Calculated properties

We ran rev-vdW-DF2 on an ordered monolayer of the carboxylic acid C9H18O2 (R-COOH → RCOO* + ½ H2, R = octyl) on unmodified nickel (111) (Γ = 3.85 molecules nm⁻², 1/cell) (remark: not checked against measurements; uncertain by about 0.2 μB) and found that its change in slab spin moment due to the molecular overlayer (ferromagnetic state) is 0.1 μB per molecule.